Formula	Space group	Case	Theory	Remark	Result	experiment
rhodium metal	-	Mg_Rh, 1-in-27 replacement	PET-MAD-S 1.6 (machine-learned potential)	-	substitution energy -1.06 eV	-
Y4BiP3S4	I-42m	-	GGA-PBEsol	-	mean atomic volume 20.1 A^3/atom	-
CaCo2In9	P6/mmm	Fe substituting for Co, 1 in 6	r2SCAN+rVV10	-	substitution energy 0.76 eV	-
SrCo2N2	I4/mcm	-	GGA-PBEsol	-	formation energy -0.45 eV atom⁻¹	-
IrRh2Ni5	I4/mmm	-	MACE-MPA-0 (machine-learned potential)	-	formation energy 0.04 eV atom⁻¹	-
SrScCuTe3	P21/m	-	GGA-PBEsol	without LO-TO splitting	top zone-centre optical mode 236 cm⁻¹	-
InGaWO6	P-421m	Zn_Ga, 1-in-4 replacement	GGA-PBEsol	doubtful	cell spin magnetic moment 0.126 μ_B; largest single-site spin moment (m_max) 0.012 μ_B	-
In2BiSb	P-4m2	-	LDA	doubtful: it includes the strain energy of another functional's geometry	mixing energy relative to InSb and InBi in the F-43m structure 4.754 meV/atom	-
zinc-blende CdSe	F-43m	(110) surface, 4.3 Å film	PBE0@PBE	-	calculated band-gap energy 3.44 eV	bulk CdSe (zincblende, F-43m): band gap = 1.7 eV (300 K)
LaNiCu2	P-1	-	GGA-PBEsol	-	lowest ω_opt(Γ) (< 0 if imaginary) 67.79 cm⁻¹	-
Rb2K2Mg4BiSb3	I4mm	-	HSE06	-	calculated band-gap energy 1.60 eV	-
Pd3AuSb8	R-3	(0001)-oriented surface, t_film = 7.5 Å	GGA-PBEsol	-	electron work function 4.57 eV	-